DFT results

When a pair made of substitutional Mg on the Si site and substitutional Hf on the Si site in low quartz (silica) (charge -1, spin 1/2, about C1 symmetry, nucleus: Si with 4 O at 1.61 to 1.65 Å, 4.15 Å from the atom with the most spin) is calculated with HSE06 (remark: HSE06, which gave the structure, may spread the hole too far; the isotropic part lacks core polarization), the isotropic hyperfine constant a(²⁹Si) is 0.86 MHz and the anisotropic part b of the silicon-29 hyperfine interaction (where A∥ = a + 2b) is -0.20 MHz.